{"formula": "Hf2SiP3", "sg": "P-4m2", "xc": "TM", "remark": "doubtful: it includes the strain energy of another functional's geometry", "energy of formation [eV/atom]": -0.97}
{"formula": "MoS3SeTi", "sg": "P3m1", "xc": "r2SCAN", "remark": "doubtful: it includes the strain energy of another functional's geometry", "energy of formation [eV/atom]": -1.09}